When the reaction Si-O + HCl → Si-Cl + H-O of one molecule with one Si-O bond in amorphous silicon oxycarbide with 9% C and no H (modelled as Si42C10O64) (at one 1.67 Å bond picked as typical, with the attacked Si bonded to 3 O and 1 C, and the leaving O to 2 Si at an angle of 131° to the bond) is calculated with r2SCAN on r2SCAN+rVV10 geometries (remark: barely checked against measurements; the glass is a bond-switching model; probably about 0.2 eV too low, to judge by coupled cluster on molecules), the E_TS (vs. free gas + empty glass) is 1.90 eV and the activation barrier ΔE‡ referenced to the molecule's most stable precursor state at the bond is 2.21 eV.

We ran optB88-vdW//r2SCAN+rVV10 on the reaction MoF6 → MoF5* + F* on native oxide of Co metal (wurtzite CoO(0001) model, 5.7 bridging OH groups per nm²) (slab cell with a surface area of 1.40 nm²) (remark: r2SCAN+rVV10 missed its lab check on barriers; a higher saddle may lie on the way; a lower path may exist; other bonds change too; the saddle may be that of another motion; this method nearly closes the oxide's gap) and found that its energy of the transition state with respect to the separated reactants is -2.55 eV.

When the reaction O-[C4H13NSi]* + HfCl4 → O-HfCl3* + [C4H13NSi]Cl at a full inhibitor layer of bis(dimethylamino)dimethylsilane (bound by SiMe2(NMe2)2 + 2 H* → SiC4H13N* + C2H7N; 2.0 per nm²), less one molecule per cell, on a-WO3 surface (4.1 OH nm⁻²) representing the native oxide of tungsten (slab cell with a surface area of 1.46 nm²) is calculated with rev-vdW-DF2//r2SCAN+rVV10 (remark: not checked against measurements; one patch of a glass that a learned potential made; the product isn't quite the equation's), the energy of the transition state with respect to the separated reactants is 1.41 eV, the activation barrier relative to the adsorbed state is 3.14 eV and the energy of the adsorbed products relative to the separated reactants is -0.37 eV.

We ran r2SCAN+rVV10 on the reaction MoOF4 → MoF4* + O* at a full inhibitor layer of (dimethylamino)trimethylsilane (bound by SiMe3(NMe2) → SiC5H14N* + ½ H2; 2.0 per nm²), less one molecule per cell, on bare tungsten(110) (slab cell with a surface area of 1.48 nm²) (remark: not checked against measurements; from a constrained structure, not a true saddle; its electronic state is in doubt) and found that its energy of the transition state with respect to the separated reactants is -4.90 eV and its shift of the transition-state energy by the inhibitor, inhibited less uninhibited surface, each at its best site is -0.63 eV.

We ran ωB97M-V//r2SCAN+rVV10 on the reaction N-H* + HfCl4 → N-HfCl3* + HCl at a full inhibitor layer of acetylacetone (enol) (bound by Hacac + NH2* → C5H7O2* + NH3; 3.4 per nm²), less one molecule per cell, on amorphous Si3N4 surface with 4.3 NH2 nm⁻² and 4.3 NH nm⁻² (slab cell with a surface area of 1.16 nm²) (remark: not checked against measurements; from a constrained structure, not a true saddle; its edge-sharing tetrahedra may be unusually reactive; one patch of a glass that a learned potential made; the slab has a lower form) and found that its energy of the transition state with respect to the separated reactants is -0.43 eV, its activation barrier relative to the adsorbed state is 1.13 eV and its shift of the transition-state energy by the inhibitor, inhibited less uninhibited surface, each at its best site is 0.90 eV.

When the reaction AsH3(g) → AsH2* + H* (dissociative adsorption) at the two atoms of one dimer (bare Si and bare Si) on clean Si(001)-(2×1) with a single subsurface Ga dopant atom just under the site (lateral cell area of 2.36 nm²) is calculated with rev-vdW-DF2//r2SCAN+rVV10 (remark: r2SCAN+rVV10 missed its lab check on barriers), the E_TS − E(separated reactants) is -0.26 eV and the activation energy for the back reaction is 1.94 eV.

We ran optB88-vdW//r2SCAN+rVV10 on the reaction Hf(NMe2)4 → C8H23HfN4* + H* (by C-H scission; Hf(NMe2)4 = tetrakis(dimethylamido)hafnium) at a full inhibitor layer of trimethoxy(propyl)silane (bound by Si(nPr)(OMe)3 → SiC5H13O2* + CH2O* + ½ H2; 2.0 per nm²), less one molecule per cell, on bare molybdenum(110) (slab cell with a surface area of 1.54 nm²) (remark: not checked against measurements) and found that its energy of the transition state with respect to the separated reactants is -0.52 eV, its activation barrier relative to the adsorbed state is 0.37 eV, its shift of the transition-state energy by the inhibitor, inhibited less uninhibited surface, each at its best site is 2.26 eV and its energy of the adsorbed products relative to the separated reactants is -1.58 eV.

When the reaction [C2H5O]* + MoCl5 → Cl* + [C2H5O]MoCl4 at a full inhibitor layer of ethanol (bound by EtOH + OH* → C2H5O* + H2O; 4.7 per nm²), less one molecule per cell, on a-Ta2O5 with a surface OH coverage of 4.7 per nm² (slab cell with a surface area of 1.27 nm²) is calculated with optB88-vdW//r2SCAN+rVV10 (remark: not checked against measurements; from a constrained structure, not a true saddle; one patch of a glass that a learned potential made; the slab has a lower form; the top may be a constrained point on the way into the layer), the energy of the transition state with respect to the separated reactants is -0.49 eV.

When the reaction In-O + H2O → In-OH + H-O of one molecule with one In-O bond in InGaZnO4 (amorphous) (one reaction site selected for a low transition state, bond length 2.12 Å, 6 O on the attacked In, 1 Zn and 2 In on the leaving O, angles to that bond at O of 116° and 138°) is calculated with PBE0-D3(BJ) on r2SCAN+rVV10 geometries (remark: barely checked against measurements; a learned potential made the glass; other bonds change too; probably about 0.2 eV too low, to judge by coupled cluster on molecules; the search is unsure in glasses with a metal; the attacked bond doesn't fully break), the E_TS (vs. free gas + empty glass) is -0.08 eV.

When the reaction O-H* + HfCp(NMe2)3 → O-Hf(C5H5)(NMe2)2* + HNMe2 (HfCp(NMe2)3 = (cyclopentadienyl)tris(dimethylamido)hafnium) at a full inhibitor layer of bis(dimethylamino)dimethylsilane (bound by SiMe2(NMe2)2 + H* → SiC4H12N* + C2H7N; 2.1 per nm²), less one molecule per cell, on amorphous SiO2 with 4.1 OH per nm² (1.45 nm² cell) is calculated with optB88-vdW//r2SCAN+rVV10 (remark: not checked against measurements; one patch of a glass that a learned potential made; the reference layer relaxed to a lower form; the slab has a lower form), the energy of the transition state with respect to the separated reactants is -1.03 eV, the activation barrier relative to the adsorbed state is 0.14 eV, the shift of the transition-state energy by the inhibitor, inhibited less uninhibited surface, each at its best site is 0.87 eV, the energy of the adsorbed products relative to the separated reactants is -2.15 eV and the ΔE, separated reactants → separated products is -1.60 eV.

We ran r2SCAN+rVV10 on the reaction RuO4 → RuO4* (between the inhibitors) at a full inhibitor layer of butanoic acid (bound by nPrCOOH → C4H7O2* + ½ H2; 6.1 per nm²), less one molecule per cell, on bare copper(111) (slab cell with a surface area of 1.48 nm²) (remark: not checked against measurements; the inhibitors move aside, over an unknown barrier; the top may be a constrained point on the way into the layer) and found that its energy of the transition state with respect to the separated reactants is -0.84 eV.

We ran ωB97M-V//r2SCAN+rVV10 on the reaction AcOH → OAc* + H* (by O-H scission; AcOH = acetic acid) on a-Al2O3 with a surface OH coverage of 7.2 per nm² (slab cell with a surface area of 1.11 nm²) (remark: r2SCAN+rVV10 missed its lab check on barriers; one patch of a glass that a learned potential made; the slab has a lower form) and found that its energy of the transition state with respect to the separated reactants is -1.04 eV.

When the etch step *Ga + *OH + HF(g) + H2O(g) → *Ga-F + H2O(g) + H2O(g) (HF turning OH into H2O, with H2O as the proton's relay) on GaN(0001) with 75% of the surface Ga atoms terminated by OH and 25% by H2O (A = 1.05 nm² per surface cell) is calculated with RPBE//r2SCAN+rVV10 (remark: not checked against measurements; a barrierless path may exist; a lower path may exist; the polar slab has an unscreened field; the surface is metastable, as it has a lower form), the E_TS − E_separated reactants is -0.08 eV and the E_TS − E_intermediate for the reverse step is 0.51 eV.

We ran ωB97M-V//r2SCAN+rVV10 on the reaction Ru(tmm)(CO)3 → Ru(tmm)(CO)2* + CO (Ru(tmm)(CO)3 = tricarbonyl(trimethylenemethane)ruthenium) at a full inhibitor layer of trimethoxy(propyl)silane (bound by Si(nPr)(OMe)3 + H* → SiC5H13O2* + CH4O; 2.5 per nm²) on amorphous HfO2 with 6.7 OH per nm² (1.19 nm² cell) (remark: not checked against measurements; from a constrained structure, not a true saddle; one patch of a glass that a learned potential made) and found that its energy of the transition state with respect to the separated reactants is 4.51 eV, its activation barrier relative to the adsorbed state is 5.10 eV and its shift of the transition-state energy by the inhibitor, inhibited less uninhibited surface, each at its best site is 3.80 eV.

When the reaction Hf(OtBu)4 → C16H35HfO4* + H* (by C-H scission; Hf(OtBu)4 = tetrakis(tert-butoxo)hafnium) at a full inhibitor layer of butylphosphonic acid (bound by BuPO3H2 → PC4H10O3* + ½ H2; 5.7 per nm²) on bare ruthenium(0001) (slab cell with a surface area of 1.57 nm²) is calculated with r2SCAN+rVV10 (remark: not checked against measurements; a surface atom is drawn up, over an unknown barrier; from a constrained structure, not a true saddle; its electronic state is in doubt; the reference layer relaxed to a lower form), the energy of the transition state with respect to the separated reactants is 8.14 eV, the activation barrier relative to the adsorbed state is 8.92 eV and the shift of the transition-state energy by the inhibitor, inhibited less uninhibited surface, each at its best site is 10.46 eV.

We ran rev-vdW-DF2 on r2SCAN+rVV10 geometries on the reaction Si-C + HCl → Si-Cl + H-C of one molecule with one Si-C bond in CH2-bridged OSG (SiCOH) with CH2 at 25% of the bridging sites (modeled as Si32C16O48H32) (a single typical 1.86 Å bond between the attacked Si (bound to 2 O, 2 C) and the leaving C (bound to 2 H, 2 Si, angles to the bond 107°, 110°, 115°)) (remark: barely checked against measurements; the glass is a bond-switching model; probably about 0.2 eV too low, to judge by coupled cluster on molecules) and found that its E_TS (vs. free gas + empty glass) is 1.86 eV and its activation barrier ΔE‡ referenced to the molecule's most stable precursor state at the bond is 1.75 eV.

We ran r2SCAN+rVV10 on the reaction Ru(tmm)(CO)3 → Ru(tmm)(CO)2* + CO* (Ru(tmm)(CO)3 = tricarbonyl(trimethylenemethane)ruthenium) at a full inhibitor layer of acetylacetone (enol) (bound by Hacac → C5H7O2* + ½ H2; 2.4 per nm²), less one molecule per cell, on bare Pt(111) (1.67 nm² cell) (remark: not checked against measurements) and found that its energy of the transition state with respect to the separated reactants is -2.59 eV, its activation barrier relative to the adsorbed state is 0.18 eV, its shift of the transition-state energy by the inhibitor, inhibited less uninhibited surface, each at its best site is 1.10 eV and its energy of the adsorbed products relative to the separated reactants is -2.61 eV.

We ran r2SCAN+rVV10 on the reaction Si-CH3 + HCl → Si-Cl + CH4 of one molecule with one Si-CH3 bond in porous organosilica glass (SiCOH) with Me/Si = 2/3 (simulation cell: Si27C18O45H54) (a single typical 1.83 Å bond between the attacked Si (bound to 3 O, 1 C) and the leaving C (bound to 3 H, 1 Si, angles to the bond 110°, 111°, 111°)) (remark: barely checked against measurements; the glass is a bond-switching model; probably about 0.2 eV too low, to judge by coupled cluster on molecules) and found that its E_TS (vs. free gas + empty glass) is 1.62 eV and its activation barrier ΔE‡ referenced to the molecule's most stable precursor state at the bond is 2.01 eV.

When the reaction Zr-O + NH3 → Zr-NH2 + H-O of one molecule with one Zr-O bond in ZrO2 (amorphous) (minimum from a search over such bonds) is calculated with r2SCAN+rVV10 (remark: barely checked against measurements; a learned potential made the glass; probably about 0.2 eV too low, to judge by coupled cluster on molecules; the search is unsure in glasses with a metal; the molecule may have easier ways to react; the attacked bond doesn't fully break), the E_TS (vs. free gas + empty glass) is 0.21 eV.

We ran PBE0-D3(BJ) on r2SCAN+rVV10 geometries on the reaction Si-N + H2O → Si-OH + H-N of one molecule with one Si-N bond in Hf2Si2O5N2 (amorphous) (minimum from a search over such bonds) (remark: barely checked against measurements; a learned potential made the glass; probably about 0.2 eV too low, to judge by coupled cluster on molecules; the search is unsure in glasses with a metal) and found that its E_TS (vs. free gas + empty glass) is -0.20 eV.

We ran r2SCAN+rVV10 on the reaction Si-O + H2O → Si-OH + H-O of one molecule with one Si-O bond in amorphous Zn2SiO4 (at one 1.65 Å bond picked as typical, with the attacked Si bonded to 4 O, and the leaving O to 1 Si and 2 Zn at angles of 117° and 134° to the bond) (remark: barely checked against measurements; a learned potential made the glass; other bonds change too; probably about 0.2 eV too low, to judge by coupled cluster on molecules; the search is unsure in glasses with a metal; the highest of 2 saddles) and found that its E_TS (vs. free gas + empty glass) is 1.49 eV.

When the reaction Si-O + H2 → Si-H + H-O of one molecule with one Si-O bond in low-k organosilicate glass (SiCOH) with a 1:3 CH3:Si ratio (Si30C10O55H30 supercell) (scissile bond 1.63 Å, one site picked for low product energy, Si reaction center bound to 3 O and 1 C, departing O bound to 2 Si at 145° from the scissile bond) is calculated with r2SCAN+rVV10 (remark: barely checked against measurements; the glass is a bond-switching model; probably about 0.2 eV too low, to judge by coupled cluster on molecules), the E_TS (vs. free gas + empty glass) is 2.57 eV and the activation barrier ΔE‡ referenced to the molecule's most stable precursor state at the bond is 2.63 eV.

We ran rev-vdW-DF2//r2SCAN+rVV10 on the reaction O-H* + Ru(tmm)(CO)3 → O-Ru(CO)3(tmm·H)* (Ru(tmm)(CO)3 = tricarbonyl(trimethylenemethane)ruthenium) at a full inhibitor layer of 3-hexyne (bound by hexyne + H* → C6H11*; 2.8 per nm²), less one molecule per cell, on Cu2O(100) with a bridging OH density of 5.6 nm⁻², as a model of the native oxide on Cu (slab cell with a surface area of 1.43 nm²) (remark: not checked against measurements) and found that its energy of the transition state with respect to the separated reactants is 0.99 eV, its activation barrier relative to the adsorbed state is 1.66 eV, its shift of the transition-state energy by the inhibitor, inhibited less uninhibited surface, each at its best site is 0.60 eV and its energy of the adsorbed products relative to the separated reactants is 0.36 eV.

When the reaction Ru(C6H6)(chd) → Ru(chd)* + C6H6* (Ru(C6H6)(chd) = (benzene)(1,3-cyclohexadiene)ruthenium) at a full inhibitor layer of acetic acid (bound by AcOH → C2H3O2* + ½ H2; 5.6 per nm²), less one molecule per cell, on bare TiN(100) surface (slab cell with a surface area of 1.78 nm²) is calculated with r2SCAN+rVV10 (remark: not checked against measurements; from a constrained structure, not a true saddle), the energy of the transition state with respect to the separated reactants is -0.24 eV and the shift of the transition-state energy by the inhibitor, inhibited less uninhibited surface, each at its best site is 0.73 eV.